We ran LAK on r2SCAN geometries on an In atom (bonded to 7 O; to 6 O without the defect; 3.11 Å from the defect) at interstitial H (charge +1; as a hydroxyl; nearest metals Zn at 2.5 Å, In at 2.6 Å, In at 2.6 Å, In at 2.7 Å and Ga at 2.9 Å) in amorphous InGaZnO4 of low density (5.53 g/cm³) (remark: such values missed their lab check, which had only other elements; a learned potential made the glass) and found that its quadrupole coupling C_Q of ¹¹⁵In is 215 MHz.